Simulation summary

Task: estimate the r²SCAN result for yttrium tungsten oxide (Y6WO12) (R-3).
Answer: highest phonon frequency 799 cm-1, mean phonon frequency 336 cm-1, Debye temperature of the mean phonon frequency 645 K, widest phonon gap 95 cm-1, zero point energy 62.6 meV/atom and isochoric specific heat at 298 K 0.410 J/(g K)